r2SCAN gives PtSr3NaO6 [R-3c] a site-resolved magnetic moment (Pt) of 0.32 μB and a site-resolved magnetic moment (O) of 0.09 μB.